Task: estimate the r2SCAN+rVV10 result for SiH2(NEt2)2 adsorbed on bare Ti(0001) (coverage 0.64 per nm², reacted: split into SiC8H20N2 (on Ti) and 2 × H (on Ti), 1 Si-H and 1 C-H bonds opened) (remark: the slab's magnetism is unchecked; the slab's magnetism is probably much exaggerated).
Answer: shortest interfacial Si-Ti bond, adsorbate Si to substrate Ti 2.56 Å, shortest interfacial C-Ti bond, adsorbate C to substrate Ti 2.33 Å, shortest interfacial N-Ti bond, adsorbate N to substrate Ti 2.21 Å and shortest interfacial H-Ti bond, adsorbate H to substrate Ti 1.91 Å